- ilmenite-type zinc metasilicate [R-3], Rh-for-Si substitution, 1 in 8: r2SCAN meta-GGA lattice constant a 4.802 Å, lattice constant c 13.77 Å, mean distance from the doped site to its 6 nearest neighbours 1.975 Å, change in volume per atom 2.290 %
- Co2 Fe3 Ga1 [C2/m]: r2SCAN meta-GGA mean distance from Co to its 12 nearest neighbours 2.598 Å, mean distance from Fe to its 12 nearest neighbours 2.606 Å
- Au2 In1 Sn1, slab model of the (100) surface, about 8 Å thick ({11-20} on the underlying hexagonal axes), with Bi for the outermost In: DFT (PBEsol) density of states within about 0.2 eV of the Fermi level 0.395 states/eV per atom
- Mg1 N2 Zr1 (110) [I4_1/amd], 7.9 Å film: r2SCAN+rVV10 electron affinity 2.8 eV
- K2 Pt1 (110) [Fm-3m], 10.6 Å film: HISS (remark: doubtful: it includes the strain energy of another functional's geometry) surface energy 0.2 J/m²
- delta-titanium nitride: GFN1-xTB (tight binding) longitudinal speed of sound in a polycrystal 8.131 km/s, transverse speed of sound in a polycrystal 4.256 km/s, elastic Debye temperature 676.8 K [experimental value: longitudinal speed of sound = 9.4 km/s (Brillouin scattering), transverse speed of sound = 5.72 km/s (Brillouin scattering), Debye temperature = 636 K (rock-salt (B1))]
- Cu2 Mo1 Se4 [I-42m]: r2SCAN+SOC calculated widest gap near the Fermi level 0.998 eV, calculated gap between filled and empty levels 0.998 eV
- Ge1 Ti3 [I4/mmm], Si-for-Ge substitution, 1 in 9: HSE12 density of states within about 0.4 eV of the Fermi level 0.575 states/eV per atom
- Sb1 Sc1 Te4 Tl2 [P2/m], Cd-for-Tl substitution (site 1 of 2), 1 in 8: DFT (PBEsol) calculated gap between filled and empty levels 0.000 eV
- Mg1 Mn1 Se2 [P-4m2]: DFT-LDA calculated band gap 0.4 eV
- Cu4 Pd1 Yb1 [F-43m], Ca-for-Yb substitution, 1 in 4: SOGGA11 substitution energy 0.6 eV
- Mn1 Pd12 Sb3 [P4/mmm], neutral Pd-site vacancy (site 2 of 5), 32-atom cell, from the pure elements: SevenNet-l3i5 (machine-learned potential) defect formation energy 0.8 eV
- lithium indium diselenide (10-10) [R-3m], 6.7 Å film: mBEEF (remark: doubtful: it includes the strain energy of another functional's geometry) surface energy 0.3 J/m²
- Ru2Si [Pnma], Fe substituting for Ru (site 2 of 2), 1 in 16: PBEsol+DMFT largest lasting moment of a d shell in the paramagnet 0.914 μB, largest instantaneous moment of a d shell 1.966 μB
- Rb2KTcO4 [I-4], (100) surface, 6.3 Å film: HSE06 hybrid DFT ionization potential 3.5 eV
- RuCo2Al, (110) film, about 8 Å thick, with Ga for the outermost Al: DFT (PBEsol) mean distance to the nearest neighbour 2.446 Å, height between the outermost atoms 6.374 Å, distance from a replaced site to the nearest atom of the rest of the film 2.544 Å
- PdNi4Cu4 [I4/mmm], (001) surface, 5.3 Å film: r2SCAN meta-GGA net moment 0.3 μB per atom
- Nb1 Ni8 (100) [I4/mmm], 7.5 Å film: DFT (PBEsol) mean distance to the nearest neighbour 2.420 Å, distance between the film's outermost nuclei 6.163 Å, shortest distance between two atoms 2.364 Å
- Bi1 Na1 O6 Zr2 [R3], N-for-O substitution (4-fold site), 1 in 18: r2SCAN meta-GGA calculated gap between filled and empty levels 1.272 eV
- ZnGeH6 [R-3], Cu substituting for Zn, 1 in 4: HSE06 hybrid DFT density of states within about 0.4 eV of the Fermi level 0.056 states/eV per atom
- holmium phosphate, slab model of the (110) surface, about 10 Å thick: DFT (PBEsol) lattice constant a 5.727 Å, lattice constant b 5.727 Å, mean distance to the nearest neighbour 1.671 Å, height between the outermost atoms 9.111 Å
- S4 Sn1 Te1 [P2/m], isolated sheet, 2 layers: rVV10 cleavage energy 0.4 J/m²
- Ge8S3Te5 [Cm], neutral Li interstitial, 32-atom cell: HSE06 hybrid DFT calculated widest gap near the Fermi level 0.437 eV, calculated gap between filled and empty levels 0.000 eV
- Au3Ag2In [Pmmn]: PET-MAD-S 1.6 (machine-learned potential) bulk modulus 95 GPa